| compound | space group | functional | result |
|---|---|---|---|
| Sr₂FeSbO₆ | C2/m | r2SCAN+U | electron density-of-states effective mass 2.1 mₑ; effective conduction band density of states (300 K) 7.4e+19 cm⁻³; energy separation to the next conduction band of the same spin 0.10 eV; hole effective mass 0.97 mₑ; effective hole mass for density of states calculations 2.3 mₑ; effective density of states in the valence band at 300 K 8.5e+19 cm⁻³ |
| La₂MoO₆ | I4̄2m | r2SCAN | electron density-of-states effective mass 9.2 mₑ; effective conduction band density of states (300 K) 7e+20 cm⁻³; gap to the next-higher conduction band 0.01 eV; hole effective mass 2.6 mₑ; effective hole mass for density of states calculations 9.4 mₑ; effective density of states in the valence band at 300 K 7.2e+20 cm⁻³ |
| K₂LaIO₆ | Fm3̄m | r2SCAN | electron density-of-states effective mass 1.2 mₑ; effective conduction band density of states (300 K) 3.2e+19 cm⁻³; gap to the next-higher conduction band 2.24 eV; hole effective mass 2.7 mₑ; effective hole mass for density of states calculations 10 mₑ; effective density of states in the valence band at 300 K 8.5e+20 cm⁻³ |
| VP₄O₁₂ | C2/c | r2SCAN+U | electron density-of-states effective mass 21 mₑ; effective conduction band density of states (300 K) 2.4e+21 cm⁻³; energy separation to the next conduction band of the same spin 0.00 eV; hole effective mass 18 mₑ; effective hole mass for density of states calculations 14 mₑ; effective density of states in the valence band at 300 K 1.3e+21 cm⁻³ |
| Na₂CaThF₈ | I4̄m2 | r2SCAN | electron density-of-states effective mass 23 mₑ; effective conduction band density of states (300 K) 2.7e+21 cm⁻³; gap to the next-higher conduction band 0.00 eV; hole effective mass 3.9 mₑ; effective hole mass for density of states calculations 3.9 mₑ; effective density of states in the valence band at 300 K 2e+20 cm⁻³ |
| TlBa2PuO6 | C2/m | r2SCAN | electron density-of-states effective mass 2.7 mₑ; effective conduction band density of states (300 K) 1.1e+20 cm⁻³; energy separation to the next conduction band of the same spin 0.10 eV; hole effective mass 2.3 mₑ; effective hole mass for density of states calculations 3.1 mₑ; effective density of states in the valence band at 300 K 1.4e+20 cm⁻³ |
| AuSCl₅ | P2₁/c | r2SCAN+rVV10 | electron density-of-states effective mass 6.0 mₑ; effective conduction band density of states (300 K) 3.7e+20 cm⁻³; gap to the next-higher conduction band 0.00 eV; hole effective mass 7.7 mₑ; effective hole mass for density of states calculations 9.5 mₑ; effective density of states in the valence band at 300 K 7.4e+20 cm⁻³ |
| KP4N7 | Pmn21 | r2SCAN | electron density-of-states effective mass 2.8 mₑ; effective conduction band density of states (300 K) 1.2e+20 cm⁻³; gap to the next-higher conduction band 0.04 eV; hole effective mass 3.8 mₑ; effective hole mass for density of states calculations 7.7 mₑ; effective density of states in the valence band at 300 K 5.4e+20 cm⁻³ |